Crystal & Space group & Case & Functional & Remark & Result \\
\hline
CsKTl2Pb2 & P4mm & - & PET-MAD-S 1.6 (machine-learned potential) & - & G_H 7.39 GPa; aggregate Young's modulus Y (VRH) 18.72 GPa; C11 24.53 GPa; C12 11.69 GPa; C13 7.46 GPa; C33 19.80 GPa \\
Sc5Ag4In & P4/mmm & +2.25% biaxial strain in the (001) plane & WC & - & electronic density of states near the Fermi level (within about 0.2 eV) 0.928 states/eV per atom \\
Cr1 N5 Ti3 V1 & R3m, rhombohedral & +1% equibiaxial strain in (0001) & MGGAC & - & calculated band gap 0.00 eV \\
O3 Si1 Zn1 & Pnma, orthorhombic & - & DFT (PBEsol) & without LO-TO splitting & highest optical phonon frequency at Γ 816 cm^-1 \\
LuBiSi2O7 & C2 & - & r2SCAN meta-GGA & - & mean atomic volume 13.2 A^3/atom \\
Cs1 I3 Pb1 & Cmcm, orthorhombic & +1.6% biaxial strain in (001), no Poisson relaxation & WC & - & calculated band gap 2.22 eV \\
Co1 Fe1 Ni2 & Pmm2, orthorhombic & +2.25% shear, axes [001] and [100] & DFT (PBEsol) & - & electronic density of states near the Fermi level (within about 0.2 eV) 0.734 states/eV per atom; spin polarization P close to the Fermi level -56.32 %; largest single-site spin moment (m_max) 2.731 μB; E_strained − E_unstrained 2.809 meV/atom; stress in shear 3.758 GPa \\
IrSnSe4 & P2/m & - & SCAN & - & electronic density of states near the Fermi level (within about 0.2 eV) 0.382 states/eV per atom \\
Cs2 H6 Mn1 Na1 & P3̄m1, trigonal & -3% equibiaxial strain in (0001) & DFT (PBEsol) & - & ε_⊥ (normal to the (0001) plane) -0.146 % \\
As2 Fe3 O8 & P1̄, triclinic & - & HSE06 hybrid DFT & - & mean atomic volume 12.9 A^3/atom \\
Ag1 Br7 Rb2 & I4/mmm, tetragonal & - & PET-MAD-S 1.6 (machine-learned potential) & - & lowest optical-branch frequency at the BZ center (negative for an imaginary mode) -30.42 cm^-1 \\
Co2 Ni1 Si3 Ti3 & Cm, monoclinic & +0.75% equibiaxial strain in (001) & SevenNet-0 (machine-learned potential) & - & mean atomic volume 14.7 A^3/atom \\
Ca3In3Sn2VO14 & P321 & - & mBJ & - & median optical transition energy 8.522 eV \\
Au1 In2 Ni2 Sn1 & Cmmm, orthorhombic & - & DFT (PBEsol) & - & electronic density of states near the Fermi level (within about 0.2 eV) 0.494 states/eV per atom \\
Cs1 Cu2 P1 & I4₁/amd, tetragonal & P = 2 GPa & r2SCAN meta-GGA & - & electron effective mass 0.38 m0 \\
Ga1 Ge1 Mg4 Pt2 & P6̄m2, hexagonal & - & mBEEF & - & formation enthalpy -0.74 eV atom⁻¹ \\
Ag8 Ga1 & I4/mmm, tetragonal & lattice parameters set to Ag₈Pb values & WC & - & calculated band gap 0.00 eV \\
Co2 Ni5 Rh4 & P1̄, triclinic & - & DFT (PBEsol) & - & a-axis lattice constant 4.429 angstrom; lattice parameter b 5.659 angstrom; cell length c 5.704 angstrom; crystallographic density D_x 10.63 g/cm^3; average nearest-neighbor distance 2.477 angstrom \\
C₅H₈F₄N₂O & C2/c, monoclinic & P = 1 GPa & DD-RSH-CAM & - & calculated band gap 9.91 eV \\
Ca1 F6 Ti1 & Fm3̄m, cubic & - & HSE06 hybrid DFT & - & a-axis lattice constant 8.265 angstrom; crystallographic density D_x 2.376 g/cm^3; average nearest-neighbor distance 1.918 angstrom; distance from fluorine to the closest atom in its first coordination shell 1.868 angstrom; first-shell F bond distance (max.) 1.868 angstrom \\
CdBe2S2Se & R3m & - & DFT (PBEsol) & - & bulk modulus K 72 GPa \\
Mo4 W5 & C2/m, monoclinic & -3% equibiaxial strain in (001) & EAM (force field) & - & mean atomic volume 15.3 A^3/atom \\
Au2 Cs2 Hf1 Se4 & C222, orthorhombic & - & LMBJ & - & hole effective mass (harmonic mean over directions) 0.749 m0 \\
VOCl & - & sheet, +4.8% biaxial strain in its plane & HSE06 hybrid DFT & doubtful: this k-mesh is coarse for a metal & E_vac − E_VBM 7.55 eV \\